Simulation summary

Co-Rh-Ir compound CoRhIr₂ in #99; r2SCAN; V/N 13.3 Å^3/atom
yttrium manganese phosphide (Y₂Mn₃P₄) in #164; r2SCAN+rVV10; maximum local moment m_max 3.76 μ_B; saturation magnetization 0.00 T; absolute spin polarisation at the Fermi level 0.00 %; energy of the lowest non-ferromagnetic order relative to the ferromagnetic state -330 meV per magnetic atom